Calculated properties

Within r2SCAN+rVV10, Li₂BaSiSe₄ (I-42m) is found to have a formation energy of -1.42 eV/atom.
Within r²SCAN, NbV5C3 (C2/m) is found to have a unscreened plasma energy of free electrons of 3.53 eV, a least unscreened plasma energy over polarisations of 3.28 eV, a sunlight absorbed by an opaque piece of 42 %, a daylight through a 10 nm film of 20 % and a mean interband ε2 from 800 to 2500 nm of 37.
Within r²SCAN, Zr₂Pd₄GaAl (P-3m1) is found to have a states at the Fermi level of 0.66 per eV per atom.
Within r2SCAN+rVV10 shifted to the HSE06 gap, K₈SnSb₄ (Fd-3m) is found to have a refractive index at long wavelengths of 2.63, an electronic permittivity of 6.91, a refractive index at 589 nm of 2.61, an onset of direct absorption at 1 per μm of 0.87 eV, a calculated onset above band gap of 0.03 eV and an onset of direct absorption at 10 per μm of 1.66 eV.
Within r²SCAN, YS2 (P21/c) is found to have an electron effective mass of 0.40 m_e.
Within r2SCAN+rVV10 shifted to the HSE06 gap, C₁₀H₁₄Br₂Ru (P-1) is found to have an onset of direct absorption at 1 per μm of 3.50 eV, a calculated onset above band gap of 0.04 eV, an onset of direct absorption at 10 per μm of 3.88 eV, a direct absorption at 589 nm of 0.00 per μm and an efficiency of an ideal solar cell 0.5 μm thick by direct absorption of 1.3 %.
Within HSE, KCeTeBr₂ (Cmcm) is found to have a calculated least direct gap of 1.78 eV.
Within r2SCAN+rVV10, La2Y2S3 (C2/m) is found to have a permittivity at 633 nm (ε1) of -6.3 and a permittivity at 633 nm (ε2) of 7.8.
121Sb Mössbauer spectroscopy of hexagonal rubidium antimonide was studied in r2SCAN+rVV10, where its isomer shift against InSb (Sb) equals 0.76 mm/s, its quadrupole coupling (Sb) equals -1.36 mm/s, its field gradient Vzz (Sb) equals 3.09 ×10²¹ V/m² and its field gradient's asymmetry (Sb) equals 0.00.
Within r²SCAN, K4PdO4 (I4/m) is found to have a site moments (Pd) of 0.66 μB and a site moments (O) of 0.28 μB.
Within r²SCAN, Y₂Co₃CuGe₄ (P-4m2) is found to have a nearest neighbours (Co–Ge) of 2.30 Å, a nearest neighbours (Cu–Ge) of 2.45 Å and a nearest neighbours (Y–Ge) of 3.07 Å.
Within r²SCAN, LaIn7 (Fm-3m) is found to have a mean Bader charge (La) of 1.20 e and a mean Bader charge (In) of -0.17 e.
Nb4VNi4P4 (I4/m) was studied in r²SCAN, where its shear modulus equals 120 GPa, its Young's modulus equals 306 GPa, its Poisson ratio equals 0.28, its density equals 7.70 g/cm³, its hydrostatic bulk modulus equals 230 GPa and its universal anisotropy index equals 0.08.
In₃Sn₂Bi (P2₁/m) was studied in r²SCAN, where its interband ε2 (0.5 eV) equals 164, its interband ε2 (0.75 eV) equals 80, its interband ε2 (1 eV) equals 68, its interband ε2 (1.25 eV) equals 53, its interband ε2 (1.5 eV) equals 40 and its interband ε2 (2 eV) equals 27.
CaV(BO₃)₂ (P-1) was studied in r2SCAN+U, where its hole mass (at 10° from [111]) equals 2.0 m_e, its hole mass (at 9° from [11−1]) equals 3.7 m_e and its hole mass (at 20° from [1−1−1]) equals 12 m_e.
Within r²SCAN, W₃Mn (Pm-3n) is found to have a mean spins with what they induce (Mn) of 2.5 μB.
Within r²SCAN, sodium trichloride (NaCl₃) (Pnma) is found to have a hole mass (along a) of 3.8 m_e, a hole mass (along b) of 5.6 m_e and a hole mass (along c) of 19 m_e.
RbHgV₂Br₈ (C2/m) was studied in r2SCAN+U+rVV10, where its sizes of spin moments (with spin-orbit coupling, Hg) equals 0.35 μB and its sizes of spin moments (with spin-orbit coupling, V) equals 1.71 μB.
Rb₃VO₃S (R3c) was studied in r2SCAN+rVV10, where its electron mass (in the ab plane) equals 6.7 m_e and its electron mass (along c) equals 9.6 m_e.
HfCr₄Al (F-43m) was studied in r²SCAN, where its states at Fermi level with spin-orbit coupling equals 1.04 per eV per atom and its cohesive energy with spin-orbit coupling equals 3.80 eV/atom.
Within r2SCAN+rVV10, PdCr(NH₃)₄O₄ (I4₁/amd) is found to have a calculated least direct gap of 2.73 eV.
Sm₂Ta₂O₇Cl₂ (C2/m) was studied in r²SCAN, where its elastic constant (C44) equals 59.4 GPa, its elastic constant (C55) equals 44.4 GPa, its elastic constant (C66) equals 68.6 GPa, its elastic constant (C15) equals -23.9 GPa, its elastic constant (C25) equals -1.3 GPa and its elastic constant (C35) equals -21.0 GPa.
EuHgGeSe₄ (Ama2) was studied in r2SCAN+rVV10, where its sizes of spin moments (with spin-orbit coupling, Eu) equals 6.79 μB.
Within HSE, C₁₃H₁₅ClN₂O₄ (P-1) is found to have a calculated band gap of 2.54 eV.